Simulation summary

Formula & Space group & Case & Functional & min. Eg^dir (G0W0+SOC, HSE06 start) [eV] & G0W0+SOC offset of the lowest direct gap above the band gap (HSE06 starting point) [eV] \\
\hline
NaCdSb & Pbca, orthorhombic & start: HSE06 & G0W0 from HSE06 (with r2SCAN's spin-orbit coupling added) & 0.28 & 0.00 \\